Computed values

hydroxylated (101) face of α-cristobalite (SiO2) bearing 4.9 Q³ silanols per nm², etch step (*NH)SiF3 + H2O(g) → *NH2 + SiF3(OH)(g) (H2O breaking the last Si-N back bond), cell area 1.63 nm² by transition-state theory on r2SCAN+rVV10 (remark: this method missed its lab check on barriers) -> log10 of the rate of passage through the TS in s⁻¹ per free site from the gas-phase reactant at 1 Torr and 250 °C -3.5, log10 of the rate of passage through the TS in s⁻¹ per free site from the gas-phase reactant at 1 Torr and 600 °C -1.4, log10 of the rate constant in s⁻¹ for reaction from the adsorbed state at 25 °C -8.8, log10 of the rate constant in s⁻¹ for reaction from the adsorbed state at 250 °C -0.1, log10 of the rate constant in s⁻¹ for reaction from the adsorbed state at 600 °C 4.6
uncovered (110) surface of TiO2 in the rutile structure, etch step PF3(g) → F (on 1 Ti) + PF2 (on 1 O and 1 Ti) (PF3 breaking its P-F bond), 1.15 nm² supercell by transition-state theory on rev-vdW-DF2//r2SCAN+rVV10 (remark: not checked against measurements; sensitive to the slab's thickness) -> lg(r/s⁻¹) per free surface site at 25 °C, starting from the gas at a pressure of 1 Torr -5.3, lg(r/s⁻¹) per free surface site at 250 °C, starting from the gas at a pressure of 1 Torr -2.5, lg(r/s⁻¹) per free surface site at 600 °C, starting from the gas at a pressure of 1 Torr -0.8, log10 of the rate constant (s⁻¹) from the adsorbed state at 25 °C -1.3, log10 of the rate constant (s⁻¹) from the adsorbed state at 250 °C 4.5, log10 of the rate constant (s⁻¹) from the adsorbed state at 600 °C 7.6
Si(001)-(2×1) with SB steps having rebonded edges and H passivation away from the reaction site, reaction SiF4(g) → SiF3* + F* (dissociative adsorption) at two neighbouring rebonded atoms at a step's foot (bare Si and bare Si), 4.73 nm² supercell by transition-state theory on r2SCAN+rVV10 (remark: this method missed its lab check on barriers) -> log rate (base 10, s⁻¹ per free site) with the gas at 1 Torr as the initial state, at 400 °C 0.5, log rate (base 10, s⁻¹ per free site) with the gas at 1 Torr as the initial state, at 600 °C 1.0, log rate (base 10, s⁻¹ per free site) with the gas at 1 Torr as the initial state, at 800 °C 1.4, log rate (base 10, s⁻¹ per free site) with the gas at 1 Torr as the initial state, at 1000 °C 1.6
HfF4(100) with one added HfF4 unit, ligand transfer F* + AlCl(CH3)2 → CH3* + AlFCl(CH3), which hands CH3 to the added Hf atom (originally bonded to 6 F), 1.52 nm² supercell by transition-state theory on rev-vdW-DF2//r2SCAN+rVV10 (remark: r2SCAN+rVV10 missed its lab check on barriers; a higher saddle may lie on the way; the barrier may be largely the molecule's release from another site; the products lie above the transition state) -> lg(r/s⁻¹) per free surface site at 250 °C, starting from the gas at a pressure of 1 Torr 2.2, lg(r/s⁻¹) per free surface site at 350 °C, starting from the gas at a pressure of 1 Torr 1.6, log10 of the rate constant (s⁻¹) from the adsorbed state at 150 °C 0.1, log10 of the rate constant (s⁻¹) from the adsorbed state at 250 °C 2.3, log10 of the rate constant (s⁻¹) from the adsorbed state at 350 °C 3.8
clean Si(001)-(2×1) with one top-layer C neighbour that is not bonded to the reaction site, at the nearest like site, reaction Si2H6(g) → Si2H5* + H* (dissociative adsorption) at the two atoms of one dimer (bare Si and bare Si), 2.36 nm² supercell by transition-state theory on RPBE//r2SCAN+rVV10 (remark: r2SCAN+rVV10 missed its lab check on barriers) -> log rate (base 10, s⁻¹ per free site) with the gas at 1 Torr as the initial state, at 400 °C -0.2, log rate (base 10, s⁻¹ per free site) with the gas at 1 Torr as the initial state, at 600 °C 0.3, log rate (base 10, s⁻¹ per free site) with the gas at 1 Torr as the initial state, at 800 °C 0.6, log rate (base 10, s⁻¹ per free site) with the gas at 1 Torr as the initial state, at 1000 °C 0.9
Cl-covered Si(001)-2×1, with one Ge atom just under the site, reaction H(g) + Cl* → HCl(g) (abstraction by a radical) at a surface Si atom, 2.36 nm² cell by transition-state theory on r2SCAN+rVV10 (remark: this method missed its lab check on barriers) -> log rate (base 10, s⁻¹ per free site) with the gas at 1 Torr as the initial state, at 400 °C 4.4, log rate (base 10, s⁻¹ per free site) with the gas at 1 Torr as the initial state, at 600 °C 4.8, log rate (base 10, s⁻¹ per free site) with the gas at 1 Torr as the initial state, at 800 °C 5.0, log rate (base 10, s⁻¹ per free site) with the gas at 1 Torr as the initial state, at 1000 °C 5.2
pristine α-Al2O3(0001), etch step Cl2(g) → Cl (on 1 Al) + Cl (on 1 O) (Cl2 breaking its Cl-Cl bond), 1.37 nm² supercell by transition-state theory on rev-vdW-DF2//r2SCAN+rVV10 (remark: not checked against measurements) -> lg(r/s⁻¹) per free surface site at 250 °C, starting from the gas at a pressure of 1 Torr 4.0, lg(r/s⁻¹) per free surface site at 600 °C, starting from the gas at a pressure of 1 Torr 3.4, log10 of the rate constant (s⁻¹) from the adsorbed state at 25 °C 5.6, log10 of the rate constant (s⁻¹) from the adsorbed state at 250 °C 8.5, log10 of the rate constant (s⁻¹) from the adsorbed state at 600 °C 10.1
H-terminated Ge(111), reaction GeH3(g) + H* → GeH4(g) (abstraction by a radical) at a surface Ge atom, 1.25 nm² supercell by transition-state theory on HSE06-D3(BJ)//r2SCAN+rVV10 with a CCSD(T) cluster correction (remark: r2SCAN+rVV10 missed its lab check on barriers) -> log rate (base 10, s⁻¹ per free site) with the gas at 1 Torr as the initial state, at 300 °C 3.0, log rate (base 10, s⁻¹ per free site) with the gas at 1 Torr as the initial state, at 400 °C 3.2, log rate (base 10, s⁻¹ per free site) with the gas at 1 Torr as the initial state, at 500 °C 3.4, log10 of the rate constant in s⁻¹ from the adsorbed state at 300 °C 11.1, log10 of the rate constant in s⁻¹ from the adsorbed state at 400 °C 11.4
bare rutile SnO2(110), ligand transfer O* + SO2Cl2 → O-SO2Cl* + Cl*, which hands Cl to a top Sn atom (originally bonded to 5 O), 1.29 nm² cell by transition-state theory on rev-vdW-DF2//r2SCAN+rVV10 (remark: not checked against measurements; a higher saddle may lie on the way; sensitive to the slab's thickness; the barrier may be largely the molecule's release from another site) -> lg(r/s⁻¹) per free surface site at 150 °C, starting from the gas at a pressure of 1 Torr -1.2, lg(r/s⁻¹) per free surface site at 250 °C, starting from the gas at a pressure of 1 Torr -0.8, lg(r/s⁻¹) per free surface site at 350 °C, starting from the gas at a pressure of 1 Torr -0.5, log10 of the rate constant (s⁻¹) from the adsorbed state at 150 °C 1.2, log10 of the rate constant (s⁻¹) from the adsorbed state at 250 °C 3.4, log10 of the rate constant (s⁻¹) from the adsorbed state at 350 °C 4.9
β-Si3N4(0001) substrate with reactive-site densities of 6.0 NH2/nm² and 6.0 NH/nm², reaction N-Hf(NH2)(NMe2)2* + NH3 → N-Hf(NH2)2(NMe2)* + HNMe2 (co-reactant's ligand exchange; following N-H* + Hf(NMe2)4 → N-Hf(NMe2)3* + HNMe2 and then N-Hf(NMe2)3* + NH3 → N-Hf(NH2)(NMe2)2* + HNMe2; the grafted Hf is bonded to one NH and one NH2 of the surface), 1.50 nm² supercell by transition-state theory on HSE06-D3(BJ)//r2SCAN+rVV10 (remark: r2SCAN+rVV10 missed its lab check on barriers; the products lie above the transition state) -> log rate (base 10, s⁻¹ per free site) with the gas at 1 Torr as the initial state, at 100 °C -0.1, log rate (base 10, s⁻¹ per free site) with the gas at 1 Torr as the initial state, at 200 °C 0.4, log rate (base 10, s⁻¹ per free site) with the gas at 1 Torr as the initial state, at 300 °C 0.7, log rate (base 10, s⁻¹ per free site) with the gas at 1 Torr as the initial state, at 400 °C 1.0, log10 of the rate constant in s⁻¹ from the adsorbed state at 100 °C 4.0, log10 of the rate constant in s⁻¹ from the adsorbed state at 200 °C 5.9
fluorinated m-HfO2(-111) with 18.3 F/nm², ligand transfer F* + AlH(CH3)2 → H* + AlF(CH3)2, which hands H to a top Hf atom (originally bonded to 5 F and 3 O), 1.31 nm² supercell by transition-state theory on rev-vdW-DF2//r2SCAN+rVV10 (remark: r2SCAN+rVV10 missed its lab check on barriers; a lower path may exist; other bonds change too; the products lie above the transition state; the starting site has a lower form; the surface is metastable, as it has a lower form) -> lg(r/s⁻¹) per free surface site at 350 °C, starting from the gas at a pressure of 1 Torr 2.8, log10 of the rate constant (s⁻¹) from the adsorbed state at 150 °C 0.6, log10 of the rate constant (s⁻¹) from the adsorbed state at 250 °C 3.0, log10 of the rate constant (s⁻¹) from the adsorbed state at 350 °C 4.5